An O atom (bonded to 1 In and 3 Ga; to 2 In and 1 Ga without the defect; 3.77 Å from the defect) at an O vacancy (charge +2; the missing O was bonded to 3 Ga; nearest metals Ga at 1.8 Å, Ga at 1.9 Å, Ga at 3.3 Å, Ga at 3.5 Å and Ga at 3.6 Å) in amorphous oxide of In and Ga in the atomic ratio 1:5 was studied in LAK on r2SCAN geometries (remark: such values missed their lab check; a learned potential made the glass; includes a lasting rearrangement of the glass), where its quadrupole coupling C_Q of ¹⁷O equals -3.35 MHz.

An O atom (of a hydroxyl; neighbours Zn at 1.88 Å (which has 4 O), Zn at 1.98 Å (4 O); H at 0.986 Å; 0.99 Å from the defect) at interstitial H (charge -1; as a hydroxyl; nearest metals Zn at 2.2 Å, Zn at 2.4 Å, Ga at 2.5 Å, Ga at 3.0 Å and Ga at 3.0 Å) in amorphous Ga-Zn oxide (Ga:Zn = 1:1) was studied in HSE06 on r2SCAN geometries (remark: such values missed their lab check; a learned potential made the glass; metals trap two of the electrons; includes a lasting rearrangement of the glass), where its quadrupole coupling C_Q of ¹⁷O equals 6.86 MHz and its field-gradient asymmetry η equals 0.29.

An O atom (bonded to 4 In at 2.14 to 2.26 Å) in amorphous oxide of In and Zn in the atomic ratio 2:1 (defect-free quenched configuration #8) was studied in r2SCAN with semicore states (remark: such values missed their lab check; a learned potential made the glass), where its quadrupole coupling C_Q of ¹⁷O equals 1.62 MHz.

An O atom (bonded to 3 Ga; 3.47 Å from the defect) at interstitial H (charge -1; as a hydroxyl; nearest metals Ga at 2.4 Å, Ga at 2.5 Å, Ga at 2.6 Å, Ga at 2.6 Å and Ga at 2.9 Å) in amorphous oxide of Ga and Zn in the atomic ratio 5:1 was studied in LAK on r2SCAN geometries (remark: such values missed their lab check; a learned potential made the glass; metals trap two of the electrons; includes a lasting rearrangement of the glass), where its quadrupole coupling C_Q of ¹⁷O equals 5.35 MHz.

An O atom (bonded to 2 Ga and 1 Zn; 3.53 Å from the defect) at an O vacancy holding one H (charge +1; as H on metal; the missing O was bonded to 2 Ga and 1 Zn; nearest metals Ga at 2.1 Å, Zn at 2.4 Å, Ga at 2.5 Å, Ga at 2.6 Å and Zn at 3.2 Å) in amorphous Ga-Zn oxide (Ga:Zn = 2:1) was studied in r²SCAN (remark: such values missed their lab check; a learned potential made the glass), where its quadrupole coupling C_Q of ¹⁷O equals 6.58 MHz and its field-gradient asymmetry η equals 0.48.

Within LAK on r2SCAN geometries, an O atom (bonded to 3 Ga at 1.84 to 1.88 Å) in amorphous In-Ga oxide (In:Ga = 1:2) (defect-free, quenched sample 4) (remark: such values missed their lab check; a learned potential made the glass) is found to have a quadrupole coupling C_Q of ¹⁷O of 5.37 MHz.

An O atom (bonded to 1 In, 1 Ga and 2 Zn; 3.03 Å from the defect) at an O vacancy with one H 2.2 Å away (charge -1; as H on metal; the missing O was bonded to 2 Ga and 1 Zn; the metals nearest to the vacant site are Ga at 1.6 Å, Ga at 1.6 Å, Zn at 2.1 Å, Ga at 3.2 Å and Zn at 3.4 Å) in a-InGaZnO4 (cooling rate 3 K/ps) was studied in r²SCAN (remark: such values missed their lab check; a learned potential made the glass; metals trap two of the electrons, and in HSE06 such forms are almost never as stable as charge +1), where its quadrupole coupling C_Q of ¹⁷O equals 2.29 MHz and its field-gradient asymmetry η equals 0.59.